rev-vdW-DF2//r2SCAN+rVV10 gives the reaction Hf(NMe2)4 → C8H23HfN4* + H* (by C-H scission; Hf(NMe2)4 = tetrakis(dimethylamido)hafnium) at a full inhibitor layer of (dimethylamino)trimethylsilane (bound by SiMe3(NMe2) → SiC5H14N* + ½ H2; 2.2 per nm²) on clean (10-10) facet of Ru (0.92 nm² supercell) (remark: not checked against measurements; its electronic state is in doubt; r2SCAN+rVV10's magnetism here may be an artefact) an apparent barrier (transition state vs. separated reactants) of -0.07 eV, a ΔE‡ shift of the TS level by the inhibitor (inhibited − uninhibited, best site on each) of 3.78 eV and a reaction energy from the separated reactants to the adsorbed products of -0.37 eV.

ωB97M-V//r2SCAN+rVV10 gives the reaction [C6H5O3P]H* + HfCl4 → [C6H5O3P]HfCl3* + HCl at a full inhibitor layer of phenylphosphonic acid (bound by PhPO3H2 + OH* → PC6H5O3* + H* + H2O; 3.3 per nm²), less one molecule per cell, on a-HfO2 with a surface OH coverage of 6.7 per nm² (1.19 nm² supercell) (remark: not checked against measurements; one patch of a glass that a learned potential made) an apparent barrier (transition state vs. separated reactants) of -0.98 eV, an activation barrier from the adsorbed state of 0.81 eV, a reaction energy from the separated reactants to the adsorbed products of -1.32 eV and a reaction energy between isolated reactants and isolated products of -1.02 eV.